According to transition-state theory on r²SCAN+rVV10, the reaction O-H* + HfCl4 → O-HfCl3* + HCl at a full inhibitor layer of butyl(dimethylamino)dimethylsilane (bound by SiMe2(nBu)(NMe2) + H* → SiC6H15* + C2H7N; 2.1 per nm²) on a-SiO2 slab with 4.1 surface OH per nm² (1.45 nm² slab cell, gas phase at 10 Pa) (remark: not checked against measurements; an unconfirmed saddle; one patch of a glass that a learned potential made; the slab has a lower form; with estimated vibrations) has an Arrhenius activation energy referenced to the adsorbed state at 250 °C of 0.85 eV, a log10 of the forward prefactor in s⁻¹ at 250 °C, with the adsorbed state as the initial state of 13.1, a log k (base 10, k in s⁻¹) for the surface reaction from the adsorbed state at 250 °C of 4.9, a decadic logarithm of the reverse reaction rate constant, k in s⁻¹, at 250 °C of 11.8 and a log10 γ (γ = reaction probability per collision) at 250 °C of -4.7.